{"compound": "ferroelectric Pca2_1 Hf0.5Zr0.5O2(001) film sandwiched between Ti-terminated TiN(111) electrodes under short-circuit conditions", "system": "8 cation planes thick, ordered alloy, rock-salt TiN strained to fit the film, abrupt single-domain model, polarization counted from cubic fluorite, with 1 O added for each outermost cation at its top interface", "method": "RPBE on r2SCAN+rVV10 geometries", "remark": "not checked against measurements; a band edge is near the Fermi level in r2SCAN+rVV10, so carriers may spill into the film", "difference between the polarities in the two interfaces' mean electron barrier (polarized up minus down) [eV]": -0.35}
{"compound": "bare W(110)", "system": "reaction MoF6 → MoF5* + F* (dissociative adsorption), 1.13 nm² cell", "method": "r2SCAN+rVV10", "remark": "not checked against measurements", "reaction energy (from the separated reactants to the product, at the best site found) [eV]": -5.34}
{"compound": "W substituted at the Ta position in non-crystalline Cu50Ta50", "system": "mean over sites", "method": "PBEsol on r2SCAN geometries", "remark": "the same calculation in r2SCAN missed its lab check; a learned potential made the glass; some hops don't start from their lowest state; only 2 sites gave a value; sites were chosen for an easy hop of the host's atom", "activation energy of the vacancy hop relative to Ta's own (barrier difference less binding) [eV]": 0.70}
{"compound": "the gas-phase dissociative electron attachment e⁻ + LaCl2(NCO) → LaCl(NCO) + Cl⁻", "method": "r2SCAN-D4//ωB97X-D3(BJ)", "remark": "not checked against measurements", "thermochemical threshold energy at 0 K [eV]": 1.70}